TiSn3S6Se2 (R-3m) was studied in r²SCAN+rVV10, where its calculated band-gap energy equals 0.54 eV.

Within HSE, Ca3AsClBr2 (P4/mmm) is found to have a calculated band-gap energy of 2.59 eV.

Within DFT-LDA, Ta2MnFeIr2Al2 (P-4m2) is found to have a net magnetic moment μ of 0.12 μB per atom.

Ru8Cu (I4/mmm) was studied in HSE12, where its calculated band-gap energy equals 0.00 eV.